DFT results

Crystal & Symmetry & System & Functional & Remark & Surface energy referenced to the bulk and molecular H$_2$ [J/m²] \\
\hline
monoclinic SnSi$_2$Ge$_3$ (010) surface & Cm, monoclinic & 6.1 Å layer with hydrogen surface passivation & PBEsol & - & 0.292 \\
diamond-cubic Ge & Fd-3m & (110) surface, 6.0 Å film, hydrogen-capped & PBEsol & - & 0.366 \\
diamond cubic Si & Fd-3m & (001) surface, 16.3 Å film, hydrogen-capped & MACE-MPA-0 (machine-learned potential) & - & 0.525 \\
wurtzite SiGe & P63mc & (10-10) surface, 6.8 Å film, hydrogen-capped & PBE & doubtful: it includes the strain energy of another functional's geometry & 0.192 \\
2H-SiC (11$\bar{2}$0) surface & - & 6.2 Å layer with hydrogen surface passivation & WC & doubtful: it includes the strain energy of another functional's geometry & -0.040 \\
orthorhombic Si$_3$Ge (010) surface & Imm2, orthorhombic & 12.9 Å layer with hydrogen surface passivation & PBE & - & 0.191 \\
rhombohedral SnGe (0001) surface & R$\bar{3}$m, rhombohedral & 14.1 Å layer with hydrogen surface passivation & PBEsol & - & 0.423 \\
C & Fd-3m & (111) surface, 8.2 Å film, hydrogen-capped & optB88-vdW & doubtful: it includes the strain energy of another functional's geometry & -0.645 \\